Within r2SCAN+rVV10, the etch step (*N)SiF3 + H2O(g) → *NH + SiF3(OH)(g) (H2O breaking the last Si-N back bond; once the site has reacted with 2 HF) on (0001)-oriented β-Si₃N₄ capped with F and NH at respective areal densities of 6.0 and 6.0 per nm² (1.50 nm² surface cell) is found to have a length of the new nitrogen–hydrogen bond in the reaction product of 1.01 Å.